Calculated properties

r2SCAN+rVV10 gives vacancy-compensated Al-doped Pca2₁ HfO<sub>2</sub>, Al on 6.25% of cation sites and vacancies on 1.56% of O sites (biaxially strained (0%) (001) film, single Hf<sub>30</sub>Al<sub>2</sub>O<sub>63</sub> SQS, coherent polarization reversal, O-crossing path through Pbcm (cation planes traversed)) (remark: not checked against measurements) an activation barrier for ferroelectric switching of 159.1 meV per formula unit, an E<sub>reversed</sub> − E<sub>initial</sub> (dopants fixed in place) of 13.9 meV per formula unit and a switched charge density along c divided by two (P<sub>s</sub>) of 72.4 μC/cm².
r2SCAN+rVV10 gives a single Ti atom on unsupported graphene with a 5-7-7-5 Stone-Wales defect (remark: not checked against measurements) a permeation barrier across the sheet, referenced to the landing site of 3.14 eV.